RbCaAcCl₆ (P3̄1c, trigonal) by r2SCAN+rVV10 => V/N 34.7 Å3/atom
C₁₄H₉O₁₀S₂Yb (P1̄, triclinic) by r2SCAN+rVV10 => unsigned on-site spin magnetic moment (Yb, w/ SOC) 0.88 μB